Calculated properties

- La2ScAg (space group P4mm): r2SCAN nearest neighbours (Sc–Ag) 2.93 Å, nearest neighbours (La–Ag) 3.37 Å, nearest neighbours (La–Sc) 3.52 Å
- AuTeBr (space group P21/c): r2SCAN+rVV10 electrons per atom (filled shells, Br 4p) 5.5, band centre from the valence band top (filled shells, Br 4p) -1.98 eV
- NiRuP4 (space group P2/m): r2SCAN net magnetic moment 0.05 μB/atom
- Zr6NbRh2 (space group C2/m): r2SCAN states at the Fermi level per eV per atom of its element (Zr 4d) 0.78, states at the Fermi level per eV per atom of its element (Nb 4d) 0.90, states at the Fermi level per eV per atom of its element (Rh 4d) 0.31